Calculated properties

EAM (force field) gives the (110) surface of Au2Al (Fm-3m) (8.5 Å film) a surface energy of 0.59 J/m².
DFT-PBEsol gives the tetragonal CuGdOSe (100) surface (P4/nmm) (t_film = 7.8 Å) an electron affinity of 2.95 eV.
SevenNet-0 (machine-learned potential) predicts that orthorhombic RuTa11 (Immm) has a lowest optical phonon at the zone centre (negative if imaginary) of 47.96 cm⁻¹.
DFT-PBEsol predicts that tetragonal InAu2 (I4/mcm) has a bulk modulus of 106 GPa.